crystal & symmetry & system & functional & cell volume per atom [Å^3/atom] \\
\hline
SrHOI & P63mc & -3% biaxial strain in the (0001) plane & r²SCAN & 21.8 \\
Al$_2$BPAs$_2$ & P3m1, No. 156 & ε$_{biax}$ = -0.5% in the (0001) plane & MACE-MPA-0 (machine-learned potential) & 19.4 \\